{"formula": "ScTiGe", "sg": "P4/nmm", "xc": "DFT-r2SCAN", "net spin moment [Bohr magnetons per atom]": 0.00}
{"formula": "CaMn(CO3)2", "sg": "R-3", "xc": "r2SCAN+U", "magnitude of e²qQ/h at the O site [MHz]": 7.60, "maximum oxygen nuclear quadrupole resonance (NQR) frequency [MHz]": 2.03}
{"formula": "skutterudite NdRu4Sb12", "xc": "DFT-r2SCAN", "absorptive part of the interband relative permittivity at 0.5 eV": 11, "absorptive part of the interband relative permittivity at 0.75 eV": 3.5, "absorptive part of the interband relative permittivity at 1 eV": 8.0, "absorptive part of the interband relative permittivity at 1.25 eV": 24, "absorptive part of the interband relative permittivity at 1.5 eV": 17, "absorptive part of the interband relative permittivity at 2 eV": 19}
{"formula": "CsInF4·2H2O", "sg": "C2/c", "xc": "DFT-r2SCAN", "stiffness matrix element C11 [GPa]": 54.1, "stiffness matrix element C12 [GPa]": 22.5, "stiffness matrix element C13 [GPa]": 24.8, "stiffness matrix element C22 [GPa]": 32.4, "stiffness matrix element C23 [GPa]": 13.6, "stiffness matrix element C33 [GPa]": 36.2}
{"formula": "tin(II) phosphate (Sn3(PO4)2)", "sg": "P21/c", "xc": "DFT-r2SCAN", "Sn 5s orbital occupancy per atom": 1.7, "occupied Sn 5s band centre relative to the VBM [eV]": -3.40, "Sn 5p orbital occupancy per atom": 1.1, "occupied Sn 5p band centre relative to the VBM [eV]": -3.11, "P 3p orbital occupancy per atom": 1.1, "occupied P 3p band centre relative to the VBM [eV]": -5.91}
{"formula": "Sr3Pd6In2", "sg": "Im-3m", "xc": "DFT-r2SCAN", "Sr-4d N(EF) per eV per Sr atom": 0.47, "Pd-4d N(EF) per eV per Pd atom": 0.19, "In-5s N(EF) per eV per In atom": 0.064, "In-5p N(EF) per eV per In atom": 0.51}
{"formula": "RbKGa3", "sg": "I4/mmm", "xc": "r2SCAN shifted to the HSE06 gap", "computed energy difference ΔE (absorption onset minus band gap) [eV]": 0.28, "threshold energy for direct absorption of 10 per micrometer [eV]": 1.30, "absorption coefficient at 589 nm from direct transitions [per μm]": 61, "ideal solar cell efficiency η (thickness L = 0.5 μm, direct absorption) [%]": 14.4}
{"formula": "MnTiCl6", "sg": "P-31m", "xc": "r2SCAN+U+rVV10", "volume per atom [Å³/atom]": 25.1}
{"formula": "Cs2Sn(IO3)6", "sg": "R-3", "xc": "DFT-r2SCAN", "energy spacing of the two uppermost valence bands [eV]": 0.01}
{"formula": "Ca2Ir3In9", "sg": "Cmcm", "xc": "DFT-r2SCAN", "average Bader volume of Ca [Å3]": 14.4, "average Bader volume of Ir [Å3]": 25.6, "average Bader volume of In [Å3]": 21.5}
{"formula": "MgB", "sg": "R-3m", "xc": "DFT-r2SCAN", "remark": "metallic, and in good metals electrons carry most of the heat", "κel at 300 K from the Wiedemann–Franz relation [W m-1 K-1]": 130, "Pugh's ratio B/G": 1.47, "longitudinal sound velocity [km s⁻¹]": 8.85, "transverse sound velocity [km s⁻¹]": 5.29, "average sound velocity [km s⁻¹]": 5.85, "Debye temperature [K]": 748, "κL,min [W m-1 K-1]": 2.0}
{"formula": "Ag3IrBr8", "sg": "R-3m", "xc": "r2SCAN+rVV10", "Re εr at 633 nm wavelength": 2.9, "imaginary part of the dielectric function at 633 nm": 1.5}
{"formula": "SrB2O(OH)6·2H2O", "sg": "P-1", "xc": "r2SCAN+rVV10", "energy above the convex hull [meV/atom]": 0.0, "cohesive energy of the solid [eV atom⁻¹]": 4.57, "volumetric mass density [g cm⁻³]": 2.42}
{"formula": "Tl2Pa2Se5", "sg": "Cmce", "xc": "r2SCAN+rVV10", "valence-band separation Ev1 − Ev2 within the VBM spin channel [eV]": 0.51}
{"formula": "LaPt2CuGa2", "sg": "Cmmm", "xc": "DFT-r2SCAN", "Re εr at 633 nm wavelength": -4.7, "imaginary part of the dielectric function at 633 nm": 12}
{"formula": "FrAgAu2S2", "sg": "C2/m", "xc": "r2SCAN+rVV10", "EFG tensor eigenvalue Vzz for Fr [×10²¹ V/m²]": 13.6, "asymmetry parameter η of the Fr EFG tensor": 0.90, "EFG tensor eigenvalue Vzz for Ag [×10²¹ V/m²]": -19.5, "asymmetry parameter η of the Ag EFG tensor": 0.13, "EFG tensor eigenvalue Vzz for S [×10²¹ V/m²]": -4.52, "asymmetry parameter η of the S EFG tensor": 0.22}
{"formula": "V3O5F", "sg": "Pm", "xc": "r2SCAN+U", "energy above the convex hull [meV/atom]": 18, "volumetric mass density [g cm⁻³]": 4.56}
{"formula": "Nd2V2O4(SeO3)4·H2O", "sg": "C2/c", "xc": "DFT-r2SCAN", "average Bader volume of Nd [Å3]": 15.7, "average Bader volume of V [Å3]": 6.9, "average Bader volume of H [Å3]": 2.5, "average Bader volume of Se [Å3]": 15.2, "average Bader volume of O [Å3]": 14.6}
{"formula": "LiCa2FeN2", "sg": "P42/mnm", "xc": "DFT-r2SCAN", "Fe 3d orbital occupancy per atom": 6.5, "occupied Fe 3d band centre relative to the VBM [eV]": -2.04, "N 2p orbital occupancy per atom": 4.7, "occupied N 2p band centre relative to the VBM [eV]": -2.39}
{"formula": "Fe3Co4", "sg": "R-3m", "xc": "DFT-r2SCAN", "absorptive part of the interband relative permittivity at 0.5 eV": 33, "absorptive part of the interband relative permittivity at 0.75 eV": 28, "absorptive part of the interband relative permittivity at 1 eV": 20, "absorptive part of the interband relative permittivity at 1.25 eV": 14, "absorptive part of the interband relative permittivity at 1.5 eV": 13, "absorptive part of the interband relative permittivity at 2 eV": 15}
{"formula": "Cs2PbBr3Cl", "sg": "Immm", "xc": "r2SCAN+rVV10", "computed smallest direct gap including spin–orbit coupling (SOC) [eV]": 1.73}
{"formula": "LaRhSi2", "sg": "R-3m", "xc": "DFT-r2SCAN", "DOS at the Fermi level [per eV per atom]": 0.40}
{"formula": "Pd9AgZn2", "sg": "P4/mmm", "xc": "DFT-r2SCAN", "nearest-neighbour Pd–Pd distance [Å]": 2.72, "nearest-neighbour Pd–Zn distance [Å]": 2.72, "nearest-neighbour Pd–Ag distance [Å]": 2.77}
{"formula": "Nb4BC2", "sg": "Cmcm", "xc": "DFT-r2SCAN", "stiffness matrix element C44 [GPa]": 133, "stiffness matrix element C55 [GPa]": 138, "stiffness matrix element C66 [GPa]": 179}
{"formula": "Sr2SiS8O28", "sg": "P21/c", "xc": "DFT-r2SCAN", "shear modulus μ [GPa]": 14.9, "elastic modulus [GPa]": 36.9, "Poisson's ratio (μ)": 0.24, "volumetric mass density [g cm⁻³]": 2.71, "bulk modulus −V(∂P/∂V) [GPa]": 23.3, "universal anisotropy factor AU": 0.17}
{"formula": "ZnTeF6", "sg": "R-3", "xc": "DFT-r2SCAN", "nearest-neighbour Zn–F distance [Å]": 2.02, "nearest-neighbour Te–F distance [Å]": 2.08}
{"formula": "CaRh2Ga3", "sg": "P6/mmm", "xc": "DFT-r2SCAN", "absorptive part of the interband relative permittivity at 0.5 eV": 51, "absorptive part of the interband relative permittivity at 0.75 eV": 43, "absorptive part of the interband relative permittivity at 1 eV": 35, "absorptive part of the interband relative permittivity at 1.25 eV": 28, "absorptive part of the interband relative permittivity at 1.5 eV": 21, "absorptive part of the interband relative permittivity at 2 eV": 13}
{"formula": "LiMgRhF6", "sg": "P42nm", "xc": "DFT-r2SCAN", "average Bader volume of Li [Å3]": 2.9, "average Bader volume of Mg [Å3]": 4.5, "average Bader volume of Rh [Å3]": 11.9, "average Bader volume of F [Å3]": 13.2}
{"formula": "Zr3Fe2Co", "sg": "P4/mmm", "xc": "DFT-r2SCAN", "volume per atom [Å³/atom]": 16.4}
{"formula": "Ru5Ir3", "sg": "Pmm2", "xc": "DFT-r2SCAN", "stiffness matrix element C11 [GPa]": 637, "stiffness matrix element C12 [GPa]": 205, "stiffness matrix element C13 [GPa]": 206, "stiffness matrix element C22 [GPa]": 702, "stiffness matrix element C23 [GPa]": 207, "stiffness matrix element C33 [GPa]": 630}
{"formula": "Ca5FeSi6O18", "sg": "P-1", "xc": "r2SCAN+U", "bandgap pressure coefficient αP [meV/GPa]": 1.9, "computed band-gap deformation potential dE_g/d ln V [eV]": -0.20, "computed volume deformation potential of the minimum direct band gap [eV]": -0.16, "normalized volume derivative of the magnetic moment, (V/M)(dM/dV)": -0.01, "bulk modulus −V(∂P/∂V) [GPa]": 104}
{"formula": "Ni2CuZn", "sg": "P4/mmm", "xc": "DFT-r2SCAN", "Re εr at 633 nm wavelength": -7.4, "imaginary part of the dielectric function at 633 nm": 19}